Computed values

With r²SCAN, we obtain for an O atom (bonded to 4 Hf at 2.12 to 2.25 Å; 4.2 Å into the amorphous HfO2 from the electrode's outer plane) in a stack of TiN(111)/a-HfO2/TiN(111) stack with 5.2 extra O atoms per nm² (remark: one small model of the interface; the stack has a lower, rebuilt form) a ground-state net Bader charge on the oxygen atom of -1.40 e.
Calculations on Y-site Sb (Sb_Y) in cubic Y2O3 (on the Y site with 6 O neighbours at a mean 2.28 Å, net spin 0 μB at charge +2 and 1 μB at charge +1) with r2SCAN + one-dimensional multiphonon theory with HSE06 coupling (remark: one charge is never the lowest (negative U); from an extrapolated curve; near or past the s-wave limit, so it only shows fast capture; such values missed their lab check badly, and real capture can be far faster) yield a σn(T = 300 K) for direct multiphonon capture of an electron at a defect of charge +2 of 2.4e-13 cm².
With r2SCAN on HSE06 geometries, we obtain for the vacancy-Bi pair (v_Si–Bi_Si) in diamond cubic Si (Fd-3m) (charge +1, spin 1, about Cs symmetry, nucleus: Si with 3 Si at 2.34 to 2.37 Å and 1 Bi at 2.77 Å, 4.52 Å from the atom with the most spin) (remark: the ground state is unsure) a Voronoi atomic spin population ρ of 0.030 electrons.
With G0W0@ωB97X-D3(BJ)//ωB97X-D3(BJ), we obtain for gaseous AlBr3(NHMe2) (name: tribromo(dimethylamine)aluminium) (remark: not checked against measurements) an IE of occupied level 2, numbered from the top with degenerate levels merged of 10.4 eV, an IE of occupied level 3, numbered from the top with degenerate levels merged of 10.8 eV, an IE of occupied level 4, numbered from the top with degenerate levels merged of 10.9 eV, an IE of occupied level 5, numbered from the top with degenerate levels merged of 12.0 eV, an IE of occupied level 6, numbered from the top with degenerate levels merged of 12.6 eV and an IE of occupied level 7, numbered from the top with degenerate levels merged of 14.4 eV.
Calculations on the vacancy-Se pair (v_In–Se_P) in ZB InP (charge -1, spin 1/2, about Cs symmetry, nucleus: P with 3 In at 2.55 Å, with the most spin) with HSE06 yield a Voronoi atomic spin population ρ of 0.757 electrons, a Ns↑ − Ns↓ in the atom's PAW sphere of 0.021 electrons, a local p-channel spin population (PAW-sphere projection) of 0.375 electrons and a d-orbital spin population in the atom's PAW sphere of -0.001 electrons.
Calculations on antipolar orthorhombic (Pbca) Hf0.5Zr0.5O2 with Sr on 6.25% of the cation sites and compensating vacancies on 3.12% of the O sites (clamped to the polar phase's (111) plane at -2% biaxial strain, in its own lowest orientation, one quasi-random Hf15Zr15Sr2O62 cell) with HSE06 on r2SCAN+rVV10 geometries (remark: not checked against measurements) yield an energy difference from the polar Pca2_1 film, E − E_film(Pca2_1) of -24.0 meV per formula unit.
With r2SCAN ΔSCF on r2SCAN+rVV10 geometries, we obtain for a surface Al atom (bonded to 9 Al, and to O of the adsorbate; level with the adsorbate-free surface's top heavy atom; one of 2 alike) beside reacted Mo(CO)6 (split into C6MoO5 (on Al) and O (on Al)) on clean (111) surface of aluminum (coverage 0.91 per nm²) (remark: its lab check passed, but had no case like this; other products may be lower) a BE(Al 2p3/2) relative to the Fermi edge with single-line experimental calibration of 73.08 eV, a binding energy offset of the aluminum 2p3/2 photoemission peak from the substrate's own peak of 0.43 eV, an initial-state term of ΔEB(Al 2p3/2) relative to the substrate line of 0.31 eV and a final-state relaxation term in BE(Al 2p3/2) − BE(substrate Al 2p3/2) of 0.12 eV.
Calculations on H loss from hfac* to give CF3C(O)CC(CF3)O* and H* on the (100) surface of iridium (hfac: hexafluoroacetylacetonate) with harmonic transition-state theory on RPBE//rev-vdW-DF2 yield a log10 of the forward rate coefficient in s⁻¹ at 200 °C of 5.1, a log10 of the forward rate coefficient in s⁻¹ at 300 °C of 6.6, a log10 of the forward rate coefficient in s⁻¹ at 400 °C of 7.6 and a base-10 logarithm of the per-site reverse rate constant in s⁻¹ at 300 °C and unit coverages of 4.7.
With r²SCAN, we obtain for Al on In's site next to W on In's site in bixbyite In2O3 (Ia-3) (charge +3, on the In site with 6 O at 2.13 to 2.23 Å) an In Bader charge (one atom, 4.4 Å from the defect center) of 1.93 e, an In Bader charge (one atom, 4.5 Å from the defect center) of 1.93 e and an In Bader charge (one atom, 4.9 Å from the defect center) of 1.93 e.
Calculations on the reaction O-H* + Ta(NMe2)5 → O-Ta(NMe2)4* + HNMe2 (first ligand exchange) on hydroxylated m-HfO2(001) with 7.6 bridging OH groups per nm² (1.06 nm² cell) with transition-state theory on ωB97M-V//r2SCAN+rVV10 (remark: r2SCAN+rVV10 missed its lab check on barriers; crowded by its periodic images) yield a log10[k(100 °C)/s⁻¹], starting from the adsorbed state of 11.1, a log10[k(200 °C)/s⁻¹], starting from the adsorbed state of 11.3, a log10[k(300 °C)/s⁻¹], starting from the adsorbed state of 11.4 and a log10[k(400 °C)/s⁻¹], starting from the adsorbed state of 11.5.
With B3LYP-D4/C-PCM, we obtain for the first transition state in the aqueous cleavage of the Ge-O bond of Ge(OH)3-OH by HF with H3O⁺ (3 further explicit waters, etchant at 1 mol/L, its parts already together, associative path; at this point: Ge-F forms and 2 H transfers) a Ge–O distance to the leaving group of 1.813 Å, a magnitude of the imaginary frequency ν‡ of 172 cm-1, an incipient Ge–F bond length of 2.383 Å and an angle between the incoming and leaving groups at the reaction center of 176 deg.
With HSE06, we obtain for the Sc-Al pair (Sc_Si–Al_Si) in 4H-SiC (P6_3mc) (in its lowest form at each charge) (remark: not checked against measurements) a lowest of the three principal elastic dipole components, charge -1, Fermi level pinned to the VBM (positive = lattice dilation) of 15.3 eV, a middle eigenvalue of the elastic dipole tensor, charge state -1, EF at the valence band maximum (positive for lattice expansion) of 19.9 eV and a highest elastic dipole principal value for the defect with charge -1, Fermi level at the top of the valence band (expansion positive) of 20.6 eV.
With HSE06 on r2SCAN+rVV10 geometries, we obtain for hafnium-doped, cation-deficient Al0.75Sc0.25N, hexagonal BN-like polymorph with planarity enforced, 6.25% dopant and 2.08% compensating vacancies on cation sites (clamped to the wurtzite phase's (0001) plane at +1% biaxial strain, one quasi-random Al32Sc12Hf3N48 cell) (remark: not checked against measurements) an energy difference from the wurtzite film, E − E_film(wurtzite) of 145.4 meV per formula unit.
With GGA-PBEsol, we obtain for the band of the bend of OH bonded to two Al (the 2nd highest in wavenumber of 4 such; one mode per cell) at the reacting site after the step O-SiMe3* + AlMe3 → O-AlMe2* + SiMe4 (earlier: SiMe3(NMe2) binds at O-H and loses NMe2 as HNMe2) on hydroxylated α-Al2O3(0001), with 15.3 bridging OH per nm² (1.4 nm² cell) (remark: such values missed their lab check in r2SCAN+rVV10; the product may have lower forms) a harmonic vibrational wavenumber ν̃ of 842 cm-1.
Calculations on the reaction MoCp(CO)2(NO)* → MoCp(CO)2* + NO* on Mo(321) precovered with 10.8 H per nm² (1.67 nm² cell) with harmonic transition-state theory on RPBE//rev-vdW-DF2 (remark: a lower path, on which other bonds change too, may exist; may be too fast, as any rise to the separated fragments isn't counted) yield a log₁₀ of the reaction probability per gas-surface collision at 300 °C, without blocking by the layer of -3.2.
With HSE06 on r2SCAN geometries, we obtain for the Al PKA in cubic AlSb (F-43m) (bonded to 4 Sb, 144-atom cell at 0 K, kicked about 3° off [-1-1-1], 68° from pointing at a bonded neighbour, on a line that passes 2.3 Å from the Sb atom 4.6 Å ahead, one trajectory after a recoil of 24.8 eV) (remark: not checked against measurements) a trajectory maximum of E_pot − E_pot(perfect crystal) of 21.08 eV.
With LAK on r2SCAN geometries, we obtain for GaAlAs2 (P-4m2) with Be on 3.12% of the Al sites (3.4×10²⁰ cm⁻³) (ordered alloy, periodic array of neutral dopants, at the undoped r2SCAN lattice, no spin-orbit coupling) (remark: not checked against measurements) a band velocity at the Fermi surface normalized to the undoped band's (corrected for the dopant array's band folding) of 0.99, a retained spectral weight (unfolded band, Fermi surface) of 97 %, a fraction of the band's weight on beryllium at the Fermi surface of 0.6 % and a Fermi-surface band character from the original atom on the dopant site, before substitution of 0.3 %.
With HSE06 on r2SCAN geometries, we obtain for an O atom (bonded to 2 In and 1 Ga; 3.79 Å from the defect) at an O vacancy with one H 2.1 Å away (charge -1; as H on metal; the missing O was bonded to 1 In and 2 Ga; the metals nearest to the vacant site are Ga at 1.4 Å, In at 1.7 Å, Ga at 2.5 Å, Ga at 3.4 Å and Ga at 3.4 Å) in amorphous In-Ga-O with In:Ga = 1:1 (remark: such values missed their lab check; a learned potential made the glass; the structure isn't a minimum in HSE06; metals trap two of the electrons, and in HSE06 such forms are almost never as stable as charge +1) a ¹⁷O C_Q of 5.13 MHz.
With rev-vdW-DF2, we obtain for the reaction Nb(CH3)3Cl2* → Nb(CH2)(CH3)2Cl2* + H* on Si-terminated NbSi2(10-12) precovered with 6.5 CH3 per nm² (1.53 nm² cell) (remark: this method missed its lab check on clean surfaces' barriers; the surface itself rearranges; the barrier may be far too high, as the path may not begin at the reactant's lowest pose; the saddle has no imaginary mode on a rigid slab; the layer rearranges into a higher form than its reference, and a lower one may exist; may include a further rebuilding of the surface) an activation barrier relative to the adsorbed reactant of 1.00 eV.
With transition-state theory on PBEsol, we obtain for an isolated Pd adatom at the A step of stepped Rh(111) (square microfacet) (remark: the same calculation in r2SCAN+rVV10 missed its lab check on barriers; the prefactor is assumed, and may be tenfold off) a step-down rate per path via exchange with a step-edge atom at 25 °C of 0.065 s⁻¹, a step-down rate per path via exchange with a step-edge atom at 100 °C of 32 s⁻¹, a step-down rate per path via exchange with a step-edge atom at 250 °C of 38000 s⁻¹ and a step-down rate per path via exchange with a step-edge atom at 400 °C of 1.9e+06 s⁻¹.
Calculations on WOF4* dissociation into WF4* and O* on the Si-terminated (112) surface of tetragonal WSi2 with 7.2 preadsorbed H atoms per nm² (1.24 nm² cell) with rev-vdW-DF2 (remark: DFT didn't follow the whole path) yield a W-O separation at the saddle point for the dissociating bond of 2.71 Å, a transition-state imaginary-mode wavenumber with immobile slab atoms, sign dropped of 30 cm-1, a net adsorbate charge at the transition state from Bader analysis of -1.47 e and an E_ZPE(TS) − E_ZPE(IS) of -0.02 eV.
With HSE06 on r2SCAN geometries, we obtain for an O atom (bonded to 1 In and 3 Zn; 3.07 Å from the defect) at an O vacancy (charge +2; the missing O was bonded to 2 In and 2 Zn; nearest metals In at 2.4 Å, Zn at 2.5 Å, Zn at 2.7 Å, In at 2.8 Å and Zn at 2.9 Å) in amorphous In-Zn-O with In:Zn = 1:2 (remark: such values missed their lab check; a learned potential made the glass; includes a lasting rearrangement of the glass) a ¹⁷O C_Q of -1.51 MHz.
Calculations on an In atom (bonded to 6 O; to 4 O without the defect; 2.59 Å from the defect) at interstitial H (charge +1; as a hydroxyl; nearest metals Zn at 2.3 Å, Zn at 2.5 Å, In at 2.6 Å, In at 2.9 Å and Zn at 2.9 Å) in amorphous In-Zn oxide (In:Zn = 1:3) with r²SCAN (remark: not checked against measurements; a learned potential made the glass; includes a lasting rearrangement of the glass; without the cell's charged background, about 0.2 eV higher per unit of positive charge; with the core hole its sign may differ) yield an initial-state indium 1s core-electron binding energy minus its mean value in the film without defects of -0.38 eV and an In 1s binding energy shift in the initial-state approximation, relative to the same atom without the defect of -0.40 eV.
With HSE06, we obtain for atomic chlorine adsorbed on suspended monolayer 2H-WS2 subjected to 4% equibiaxial tension (remark: such sites, shapes and spins missed their lab check) a Cl height above the top atomic layer in charge state 0 of 2.45 Å, a Bader charge on Cl (q = 0) of -0.32 e, a net spin polarization N_↑ − N_↓ in the -1 charge state of 0.0 Bohr magnetons, a d_min(Cl–S) in charge state -1 of 3.06 Å, a Cl height above the top atomic layer in charge state -1 of 2.42 Å and a Bader charge on Cl (q = -1) of -0.73 e.
Calculations on an O atom (bonded to 3 In and 1 Zn; 3.26 Å from the defect) at an O vacancy holding one H (charge +1; as H on metal; the missing O was bonded to 4 In; nearest metals In at 2.1 Å, In at 2.2 Å, In at 2.2 Å, In at 2.4 Å and In at 3.8 Å) in amorphous In-Zn-O with In:Zn = 5:1 with LAK on r2SCAN geometries (remark: such values missed their lab check; a learned potential made the glass; includes a lasting rearrangement of the glass) yield a ¹⁷O C_Q of -3.04 MHz.
With harmonic transition-state theory on RPBE//rev-vdW-DF2, we obtain for HCOOH(ads) → CHOH(ads) + O(ads) on chd-precovered (1.9 nm⁻²) Ru(0001) (1.59 nm² cell, chd: 1,3-cyclohexadiene) a log10 of the forward rate coefficient in s⁻¹ at 200 °C of 2.6, a log10 of the forward rate coefficient in s⁻¹ at 300 °C of 4.3 and a log10 of the forward rate coefficient in s⁻¹ at 400 °C of 5.5.
Calculations on a rearranged form of fluorinated hexagonal La2O3(0001), with F, after adsorbing 3.3 HF per nm² (1.20 nm² cell) with r2SCAN+rVV10 (remark: a rebuilt layer, which a real surface needn't reach) yield a mean Bader charge before modification of surface La bonded to 1 F of the added atoms of 2.20 e, a mean Bader charge of surface La bonded to 1 added F, after modification of 2.23 e, a mean bond distance ⟨r⟩ before surface treatment for the surviving backbonds to F and O of a surface La atom to which the treatment attaches 1 new F of 2.450 Å and a mean back-bond length after the modification step for surface lanthanum bearing 1 added F (intact bonds to fluorine and oxygen only) of 2.470 Å.
Calculations on fragmentation of the vapor-phase THF complex MoCl5(C4H8O) on electron capture into a MoCl5⁻ ion and a THF molecule (thf: tetrahydrofuran) with B2GP-PLYP-D3(BJ)//ωB97X-D3(BJ) (remark: not checked against measurements) yield a 0 K thermochemical threshold energy of -3.01 eV.
With r²SCAN, we obtain for an O atom (bonded to 1 In, 1 Ga and 2 Zn; 3.43 Å from the defect) at an O vacancy (charge 0; the missing O was bonded to 2 In and 1 Zn; nearest metals In at 1.7 Å, In at 2.2 Å, Zn at 2.4 Å, In at 3.0 Å and In at 3.1 Å) in amorphous 2:1:3 indium-gallium-zinc oxide (remark: such values missed their lab check; a learned potential made the glass) a ¹⁷O C_Q of 1.77 MHz and a ηQ of 0.40.
Calculations on the reaction Rh(CH2CHCH2)(CO)2* → Rh(CO)2* + CH2CHCH2* on Al/Rh-terminated RhAl(110) precovered with 4.0 C2H5 per nm² (1.01 nm² cell) with r2SCAN+rVV10//rev-vdW-DF2 (remark: the same calculation in rev-vdW-DF2 missed its lab check on clean surfaces' barriers; DFT didn't follow the whole path) yield an apparent activation energy relative to the gas-phase reactant of -1.39 eV and a change in transition-state energy from the clean surface, with both energies relative to the gas of 1.42 eV.
Calculations on a free-standing 2.31 nm thick (111) film of TiAl (P4/mmm) (indices of the four-atom cell, 10 atomic layers, 300 K, current along [11-2]) with PBEsol on rescaled r2SCAN geometries (remark: not checked against measurements; a lower magnetic state may have been missed; functionals differ widely on its moments) yield a ballistic-limit G/W of 14.4 G₀/nm, a ballistic conductance per unit cross-sectional area of 0.484 ×10¹⁵ S/m², a Sharvin conductance per unit area relative to the bulk value of 0.576, a ratio of electrical conductivity to that of the bulk for a common constant relaxation time of 0.343 and a percentage of ballistic conductance carried by majority-spin electrons of 54 %.
With HSE06, we obtain for the H-Si pair (H_i–Si_As) in zincblende GaAs (F-43m) (in its lowest form at each charge) a lowest principal elastic dipole moment at charge 0 (positive sign: defect expands the lattice) of 3.2 eV, an intermediate eigenvalue of the elastic dipole tensor in charge state 0 (positive for lattice expansion) of 3.2 eV and a P1 in the 0 charge state (elastic dipole principal values ordered P1 ≥ P2 ≥ P3, positive for dilatation of the crystal) of 6.2 eV.